Computed values

At the DFT (PBEsol) level, aluminum atoms randomly occupying titanium lattice sites in tetragonal TiAl (titanium monoaluminide) (No. 123) (c = 11.8/100 per lattice site, or 24% relative to Ti sites only) shows an rms displacement u_rms of atoms from their lattice sites of 0.07 Å and a largest principal strain against the perfect crystal at equal volume (in any cell, uncertain by up to 2 points) of 0.4 %.
According to DFT (PBEsol), randomly placed B atoms on N sites in Ta2N (P-3m1) (3.0 per 100 lattice sites, or 9% of the N sites) has an rms displacement u_rms of atoms from their lattice sites of 0.02 Å and a largest principal strain against the perfect crystal at equal volume (in any cell, uncertain by up to 2 points) of 0.2 %.
According to DFT (PBEsol), randomly located hydrogen interstitial defects (H_i) in hexagonal Ti (titanium) (No. 194) (concentration of 3.1 per 100 host sites) has an rms displacement u_rms of atoms from their lattice sites of 0.02 Å, a largest principal strain against the perfect crystal at equal volume (in any cell, uncertain by up to 2 points) of 0.4 % and a mean coordination number (CN) of an interstitial with Ti atoms of 6.
According to DFT (PBEsol), anti-site disordering in tetragonal Al3Ti (titanium trialuminide) (No. 139) (tetragonal D022, degree of long-range order 0.00 on a scale from 0 for random to 1 for ordered) (remark: a cell changed shape, which a film might not allow) has an rms displacement u_rms of atoms from their lattice sites of 0.08 Å and a largest principal strain against the perfect crystal at equal volume (in any cell, uncertain by up to 2 points) of 7.6 %.
According to DFT (PBEsol), vacancies created by randomly removing Al atoms in cubic Al3Sc (scandium trialuminide) (No. 221) (c = 12.0/100 per lattice site, or 16% relative to Al sites only) has an rms displacement u_rms of atoms from their lattice sites of 0.07 Å and a largest principal strain against the perfect crystal at equal volume (in any cell, uncertain by up to 2 points) of 0.6 %.
At the DFT (PBEsol) level, hydrogen atoms randomly occupying nitrogen lattice sites in cubic TiN (titanium(III) nitride) (No. 225) (c = 5.8/100 per lattice site, or 12% relative to N sites only) shows an rms displacement u_rms of atoms from their lattice sites of 0.04 Å and a largest principal strain against the perfect crystal at equal volume (in any cell, uncertain by up to 2 points) of 0.1 %.
At the DFT (PBEsol) level, randomly located oxygen interstitial defects (O_i) in orthorhombic RhSi (rhodium monosilicide) (No. 62) (concentration of 6.0 per 100 host sites) (remark: many defects may have changed form on relaxing) shows an rms displacement u_rms of atoms from their lattice sites of 0.26 Å, a largest principal strain against the perfect crystal at equal volume (in any cell, uncertain by up to 2 points) of 1.5 %, a mean coordination number (CN) of an interstitial with Si atoms of 2.7 and a mean coordination number (CN) of an interstitial with Rh atoms of 1.
At the DFT (PBEsol) level, vacancies created by randomly removing Ti atoms in orthorhombic TiSi2 (titanium disilicide) (No. 63) (c = 12.1/100 per lattice site, or 36% relative to Ti sites only) (remark: a cell changed shape, which a film might not allow) shows an rms displacement u_rms of atoms from their lattice sites of 0.20 Å and a largest principal strain against the perfect crystal at equal volume (in any cell, uncertain by up to 2 points) of 3.1 %.
At the DFT (PBEsol) level, carbon atoms randomly occupying silicon lattice sites in cubic NiSi2 (nickel disilicide) (No. 225) (c = 2.9/100 per lattice site, or 4% relative to Si sites only) shows an rms displacement u_rms of atoms from their lattice sites of 0.05 Å and a largest principal strain against the perfect crystal at equal volume (in any cell, uncertain by up to 2 points) of 0.6 %.
According to DFT (PBEsol), vacancies created by randomly removing Re atoms in tetragonal Re2Al (No. 139) (c = 6.2/100 per lattice site, or 9% relative to Re sites only) has an rms displacement u_rms of atoms from their lattice sites of 0.10 Å and a largest principal strain against the perfect crystal at equal volume (in any cell, uncertain by up to 2 points) of 2.2 %.
According to DFT (PBEsol), randomly located boron interstitial defects (B_i) in cubic Ta (elemental tantalum) (No. 229) (concentration of 12.0 per 100 host sites) has an rms displacement u_rms of atoms from their lattice sites of 0.26 Å, a largest principal strain against the perfect crystal at equal volume (in any cell, uncertain by up to 2 points) of 2.3 % and a mean coordination number (CN) of an interstitial with Ta atoms of 6.
At the DFT (PBEsol) level, randomly located carbon interstitial defects (C_i) in cubic Ir (iridium) (No. 225) (concentration of 5.8 per 100 host sites) shows an rms displacement u_rms of atoms from their lattice sites of 0.07 Å, a largest principal strain against the perfect crystal at equal volume (in any cell, uncertain by up to 2 points) of 0.1 % and a mean coordination number (CN) of an interstitial with Ir atoms of 6.
According to DFT (PBEsol), aluminum atoms randomly occupying tungsten lattice sites in tetragonal W2N (ditungsten nitride) (No. 141) (c = 3.1/100 per lattice site, or 5% relative to W sites only) has an rms displacement u_rms of atoms from their lattice sites of 0.05 Å and a largest principal strain against the perfect crystal at equal volume (in any cell, uncertain by up to 2 points) of 0.9 %.
At the DFT (PBEsol) level, anti-site disordering in tetragonal Al3V (vanadium trialuminide) (No. 139) (tetragonal D022, degree of long-range order 0.00 on a scale from 0 for random to 1 for ordered) (remark: a cell changed shape, which a film might not allow) shows an rms displacement u_rms of atoms from their lattice sites of 0.11 Å and a largest principal strain against the perfect crystal at equal volume (in any cell, uncertain by up to 2 points) of 6.4 %.
At the DFT (PBEsol) level, randomly placed Mo atoms on Al sites in Mo3Al (Pm-3n) (12.0 per 100 lattice sites, or 48% of the Al sites) shows an rms displacement u_rms of atoms from their lattice sites of 0.02 Å and a largest principal strain against the perfect crystal at equal volume (in any cell, uncertain by up to 2 points) of 0.1 %.